First-principles data

- MgH2MoO5 (space group P-1), neutral Mg vacancy, 36-atom cell, from the pure elements: DFT (r2SCAN) (remark: doubtful: it includes the strain energy of another functional's geometry) E_form 9.63 eV
- rhombohedral Ti2Al5 (space group R-3m, No. 166), neutral O interstitial, 28-site supercell, μ_Ti at the Ti-rich limit: optB88-vdW (remark: doubtful: it includes the strain energy of another functional's geometry) E_form -5.86 eV
- CdScInO4 (space group R3m), neutral Sc interstitial, 28-atom cell, from the pure elements: TPSS (remark: doubtful: it includes the strain energy of another functional's geometry) E_form -1.98 eV
- monoclinic ordered Si0.5Ge0.5 (space group P21/m, No. 11), neutral Ge interstitial, biaxially strained by +2% in the (001) plane ({110} in cubic notation), cell of 64 atoms, germanium-rich conditions: DFT (r2SCAN) (remark: doubtful: it includes the strain energy of another functional's geometry) E_form 4.26 eV